a-InGaO (In:Ga = 2:1), Ga atom (bonded to 4 O; 2.60 Å from the defect) at an O vacancy holding one H (charge +1; as H on metal; the missing O was bonded to 2 In and 1 Ga; nearest metals In at 1.9 Å, In at 2.1 Å, Ga at 2.6 Å, Ga at 3.1 Å and Ga at 3.3 Å) by LAK on r²SCAN geometries (remark: such values missed their lab check; a learned potential made the glass) → quadrupole coupling C_Q of ⁷¹Ga -19.1 MHz
vacancy-compensated Y-doped Pca2₁ Hf0.5Zr0.5O2, Y on 12.5% of cation sites and vacancies on 3.12% of O sites, (001)-oriented film, ε = 0% (biaxial), one Hf14Zr14Y4O62 special quasirandom structure, monodomain, x1 along the long cell axis, x3 along P referenced to fluorite by DFT (r2SCAN) (remark: not checked against measurements) → piezoelectric constant d33,f of a clamped film (along its normal) -1.44 pm/V
unsupported 5-cation-layer ZrO2 (111) slab cleaved from the monoclinic P21/c phase, NH3 coverage of 1 per 49 Å² on each side by PBEsol on r²SCAN+rVV10 geometries (remark: not checked against measurements) → surface energy (mean of both faces, relative to the crystal and free NH3 at 0 K) 0.83 J/m2, energy relative to the bulk monoclinic (P21/c) phase and free NH3 at 0 K 255.2 meV per cation, energy change from the bare film (per NH3 taken up, negative if favorable) -1.404 eV
Zn2SnO4 (P4122), Bi on Zn's site, on the 4c site with 4 O neighbours at a mean 1.99 Å by HSE06 + a hydrogenic model with r²SCAN's band mass (remark: spin-orbit coupling matters here, and is left out; the host's gap may be too narrow) → transition level above valence band (+1/0) 3.30 eV, transition level below conduction band (+1/0) 0.03 eV
polar orthorhombic (Pca21) Hf0.5Zr0.5O2 with uncompensated vacancies on 1.56% of the O sites, (001) film at 0% biaxial strain, one quasi-random Hf16Zr16O63 cell, single domain, axis 1 the long one and 3 along the polarization as counted from fluorite by DFT (LDA) (remark: not checked against measurements) → piezoelectric constant e33 -1.80 C/m², piezoelectric constant e31 -1.17 C/m², piezoelectric constant e32 -1.51 C/m², piezoelectric constant e15 -0.15 C/m², piezoelectric constant e24 0.74 C/m²
amorphous indium gallium zinc oxide with an atomic ratio of In:Ga:Zn = 2:3:1, Zn atom (bonded to 4 O; 3.04 Å from the defect) at interstitial H (charge -1; as H on metal; nearest metals Ga at 1.6 Å, In at 2.2 Å, Ga at 3.0 Å, Zn at 3.0 Å and Ga at 3.3 Å) by LAK on r²SCAN geometries (remark: such values missed their lab check; a learned potential made the glass; usually not the lowest form at this charge; includes a lasting rearrangement of the glass) → quadrupole coupling C_Q of ⁶⁷Zn 23.2 MHz
homogeneous gas reaction in which ZrCl4 and SiH2Cl2 swap ligands to yield ZrHCl3 and SiHCl3 by transition-state theory with Eckart tunneling on CCSD(T)//ωB97X-D3(BJ) (remark: not checked against measurements; a lower saddle may exist; its basis overbinds saddles with such heavy atoms, so the barrier is probably too low) → log10 of the rate constant in cm³ molecule⁻¹ s⁻¹ (100 °C, high-pressure limit) -29.2, log10 of the rate constant in cm³ molecule⁻¹ s⁻¹ (200 °C, high-pressure limit) -26.2, log10 of the rate constant in cm³ molecule⁻¹ s⁻¹ (300 °C, high-pressure limit) -24.2, log10 of the rate constant in cm³ molecule⁻¹ s⁻¹ (400 °C, high-pressure limit) -22.7
interstitial Mo in amorphous La2O3, averaged over the lowest-energy site in each cell by HSE06 on r²SCAN geometries (remark: not checked against measurements; a learned potential made the glass; charge or spin leaves the guest in some cells; this method may prefer other sites) → transition level above valence band (+3/+1) 3.59 eV
InGaZnO4:Sc (R3m) at a doping concentration of 7.7×10²⁰ cm⁻³ (6.25% of In replaced), crystalline, separate Ga and Zn layers, periodic dopants (q = 0), undoped r2SCAN cell, w/o SOC by LAK on r²SCAN geometries (remark: not checked against measurements) → mean energy of the Sc d level in the conduction band (above the valence band edge) 5.16 eV, bottom of the Sc d level in the conduction band (above the valence band edge) 4.95 eV, top of the Sc d level in the conduction band (above the valence band edge) 5.37 eV, filling of the Sc d level in the conduction band 0.0 %, share on Sc of the Sc d level in the conduction band 62 %
Si2W (I4/mmm), freestanding 0.23-nm-thick (110)-oriented thin film, 1 monolayer by DFT (r2SCAN) (remark: not checked against measurements; magnetic here, unlike the bulk, perhaps spuriously) → excess energy over the bulk crystal (0 K) 1.812 eV/atom, excess energy per nominal surface area (0 K) 2.46 J/m²
tetragonal Hf0.5Zr0.5O2 in P42/nmc with Gd at 12.5% and Ge at 6.25% of the cation sites and O vacancies at 3.12% of the O sites for charge neutrality, zero stress, one Hf13Zr13Gd4Ge2O62 special quasirandom structure (SQS) by DFT (PBEsol) (remark: the same calculation in r2SCAN+rVV10 missed its lab check) → energy relative to the polar Pca21 phase -38.3 meV per formula unit
K adatom on free-standing graphene with a tetravacancy (one C and its three nearest neighbours removed) by HSE06+rVV10 on r²SCAN+rVV10 geometries (remark: not checked against measurements) → barrier to pass through the sheet from where it lands 3.17 eV